First-principles data

the lanthanum yttrium oxide La2Y2O [#123] was studied in r²SCAN, where its cell parameter a equals 5.406 Å and its lattice parameter c equals 4.618 Å.

Within r²SCAN, an Al-for-P substitution (site 3 of 4) in beta-ZnP2 [#14] (1/16 substitution) is found to have a cell parameter a of 8.846 Å, a lattice constant b of 7.370 Å, a lattice parameter c of 7.570 Å, a doped-site bond distance d_avg, averaged over the 4 nearest neighbours of 2.481 Å and a ΔV_atom/V_atom of 1.870 %.

Within GGA-PBEsol, a P-for-As substitution in platinum nickel arsenide Pt5NiAs [#47] (1/4 substitution) is found to have a cell parameter a of 3.863 Å, a lattice constant b of 3.868 Å, a lattice parameter c of 7.031 Å, a doped-site bond distance d_avg, averaged over the 8 nearest neighbours of 2.445 Å and a ΔV_atom/V_atom of -1.177 %.

Within r²SCAN, a Pb-for-In substitution in Ti5In3 intermetallic [#193] (1/12 substitution) is found to have a cell parameter a of 8.068 Å, a lattice parameter c of 5.449 Å, a doped-site bond distance d_avg, averaged over the 11 nearest neighbours of 2.973 Å and a ΔV_atom/V_atom of 0.285 %.

Within r²SCAN, an Au-for-Ni substitution in NbNi2Al intermetallic [#123] (doped with 25% gold) is found to have a cell parameter a of 2.819 Å, a lattice parameter c of 6.946 Å, a doped-site bond distance d_avg, averaged over the 13 nearest neighbours of 2.788 Å and a ΔV_atom/V_atom of 7.428 %.

Within HSE06, Lu2S2Te [#71] is found to have a cell parameter a of 4.099 Å, a lattice constant b of 5.266 Å, a lattice parameter c of 13.22 Å, a mass density of 6.302 g/cm³, a mean nearest-neighbor separation of 2.742 Å and a minimum interatomic distance of 2.674 Å.

A Ni-for-Co substitution in TlCoB2O6 [#148] (1/4 substitution) was studied in r²SCAN (remark: doubtful: the cells may be in different spin or electronic states, so their differences needn't come from the stated change), where its cell parameter a equals 4.768 Å, its lattice parameter c equals 15.24 Å and its ΔV_atom/V_atom equals 4.740 %.

Within r²SCAN, a Li-for-Pt substitution (site 2 of 2) in D022 VPt3 (1/24 substitution) is found to have a cell parameter a of 3.852 Å, a lattice parameter c of 7.892 Å, a doped-site bond distance d_avg, averaged over the 12 nearest neighbours of 2.722 Å and a ΔV_atom/V_atom of -0.597 %.

A Ti-for-Zn substitution in kesterite Cu2ZnGeS4 [#82] (1/4 substitution) was studied in r²SCAN, where its cell parameter a equals 5.315 Å, its lattice parameter c equals 10.61 Å, its doped-site bond distance d_avg, averaged over the 4 nearest neighbours equals 2.394 Å and its ΔV_atom/V_atom equals 1.107 %.

A Ge-for-Ga substitution in Mn2Co3Ga intermetallic [#164] (1/6 substitution) was studied in GGA-PBEsol, where its cell parameter a equals 3.978 Å, its lattice parameter c equals 9.767 Å, its doped-site bond distance d_avg, averaged over the 8 nearest neighbours equals 2.425 Å and its ΔV_atom/V_atom equals 0.160 %.

Within r²SCAN, an Al-for-Cd substitution (3-fold site) in cadmium thallium antimonide Cd3Tl2Sb3 [#2] (1/12 substitution) is found to have a cell parameter a of 4.981 Å, a lattice constant b of 9.045 Å, a lattice parameter c of 11.89 Å, a doped-site bond distance d_avg, averaged over the 3 nearest neighbours of 2.772 Å and a ΔV_atom/V_atom of -0.592 %.

A Sb-for-Hf substitution (4-fold site) in hafnium germanide Hf3Ge2 [#127] (1/18 substitution) was studied in r²SCAN, where its cell parameter a equals 7.145 Å, its lattice parameter c equals 3.681 Å, its doped-site bond distance d_avg, averaged over the 4 nearest neighbours equals 2.901 Å and its ΔV_atom/V_atom equals 0.276 %.

Within r²SCAN, the strontium platinum tin arsenide SrPt2SnAs [#11] is found to have a cell parameter a of 4.564 Å, a lattice constant b of 4.490 Å, a lattice parameter c of 10.44 Å, a mass density of 10.42 g/cm³, a mean nearest-neighbor separation of 2.679 Å and a conventional unit-cell parameter β of 90.48 degrees.

the gold gallium selenide AuGaSe2 [#121] was studied in HSE06, where its cell parameter a equals 5.653 Å, its lattice parameter c equals 13.65 Å, its mass density equals 6.465 g/cm³, its mean nearest-neighbor separation equals 2.428 Å and its minimum interatomic distance equals 2.404 Å.

MnFeHfSi2 [I-4m2] was studied in r²SCAN, where its cell parameter a equals 3.670 Å and its lattice parameter c equals 10.49 Å.

Within r²SCAN, a Pt-for-Ta substitution in tantalum oxide Ta2O5 [#59] (doped with 25% platinum) is found to have a cell parameter a of 3.877 Å, a lattice constant b of 12.86 Å, a lattice parameter c of 3.837 Å, a doped-site bond distance d_avg, averaged over the 6 nearest neighbours of 1.965 Å and a ΔV_atom/V_atom of -1.084 %.

N substituting for O in Fr2WOCl5 [I4mm] (1 in 4) was studied in r²SCAN, where its cell parameter a equals 7.194 Å, its lattice parameter c equals 10.94 Å, its mean nearest-neighbor distance d_NN of the dopant site equals 1.681 Å and its ΔV_atom/V_atom equals 0.057 %.

As substituting for Si in Mg2LaSi2 [I4/mmm] (10% As) was studied in r²SCAN, where its cell parameter a equals 4.334 Å, its lattice parameter c equals 11.54 Å, its mean nearest-neighbor distance d_NN of the dopant site equals 2.611 Å and its ΔV_atom/V_atom equals 0.264 %.

Within r²SCAN, Cd substituting for Sn in MgSc2Sn [P4/mmm] (1 in 8) is found to have a cell parameter a of 4.538 Å, a lattice parameter c of 4.312 Å, a doped-site bond distance d_avg, averaged over the 12 nearest neighbours of 3.135 Å and a ΔV_atom/V_atom of 0.007 %.

Within r²SCAN, Ru5Ni intermetallic [#155] is found to have a cell parameter a of 4.615 Å, a lattice parameter c of 12.73 Å, a mass density of 11.96 g/cm³, a mean nearest-neighbor separation of 2.614 Å and a minimum interatomic distance of 2.614 Å.

Within r²SCAN, full-Heusler TiMn2Al (remark: doubtful) is found to have a cell parameter a of 5.988 Å, a mass density of 5.715 g/cm³, a mean nearest-neighbor separation of 2.593 Å and a minimum interatomic distance of 2.593 Å.

A Na-for-Ca substitution in C15 CaPd2 [#227] (doped with 25% sodium) was studied in r²SCAN, where its cell parameter a equals 7.641 Å, its doped-site bond distance d_avg, averaged over the 16 nearest neighbours equals 3.194 Å and its ΔV_atom/V_atom equals -1.516 %.

An Au-for-Ir substitution in LaTa2Ir2 intermetallic [#139] (1/10 substitution) was studied in r²SCAN, where its cell parameter a equals 4.481 Å, its lattice parameter c equals 10.70 Å, its doped-site bond distance d_avg, averaged over the 5 nearest neighbours equals 2.716 Å and its ΔV_atom/V_atom equals 1.055 %.

Within r²SCAN, W2Rh9Ga intermetallic [#123] is found to have a cell parameter a of 3.828 Å and a lattice parameter c of 11.47 Å.

Within r²SCAN, La2Sn5 [P2/m] is found to have a cell parameter a of 4.634 Å, a lattice constant b of 4.718 Å and a lattice parameter c of 18.42 Å.

Sn substituting for Sb (site 4 of 4) in Ga5Al2Sb7 [I-4m2] (7.14% Sn) was studied in r²SCAN, where its cell parameter a equals 4.332 Å, its lattice parameter c equals 43.33 Å and its ΔV_atom/V_atom equals 0.028 %.

Within r²SCAN, a Sb-for-Co substitution in B2 CoAl (1/16 substitution) (remark: doubtful: the cells may be in different spin or electronic states, so their differences needn't come from the stated change) is found to have a cell parameter a of 2.878 Å, a doped-site bond distance d_avg, averaged over the 8 nearest neighbours of 2.689 Å and a ΔV_atom/V_atom of 6.205 %.

Within r²SCAN, La substituting for Zr in ZrS [P4/nmm] (1 in 16) is found to have a cell parameter a of 3.649 Å, a lattice parameter c of 5.535 Å, a doped-site bond distance d_avg, averaged over the 6 nearest neighbours of 2.788 Å and a ΔV_atom/V_atom of 2.455 %.

CaHCl2 [#1] was studied in GGA-PBEsol, where its cell parameter a equals 10.75 Å, its lattice constant b equals 10.89 Å and its lattice parameter c equals 10.89 Å.

A Ga-for-In substitution (site 3 of 3) in indium telluride In7Te10 [#155] (1/14 substitution) was studied in GGA-PBEsol, where its cell parameter a equals 14.79 Å, its lattice parameter c equals 18.84 Å, its doped-site bond distance d_avg, averaged over the 4 nearest neighbours equals 2.644 Å and its ΔV_atom/V_atom equals -1.047 %.

Within r²SCAN+rVV10, Fe substituting for Ti in 1T-TiS2 [P-3m1] (11.1% Fe) is found to have a cell parameter a of 3.402 Å, a lattice parameter c of 5.718 Å, a doped-site bond distance d_avg, averaged over the 6 nearest neighbours of 2.397 Å and a ΔV_atom/V_atom of -0.861 %.

Hf5Zn intermetallic [#65] was studied in r²SCAN, where its cell parameter a equals 4.390 Å, its lattice constant b equals 13.00 Å, its lattice parameter c equals 4.361 Å, its mass density equals 12.78 g/cm³, its mean nearest-neighbor separation equals 3.055 Å and its minimum interatomic distance equals 3.053 Å.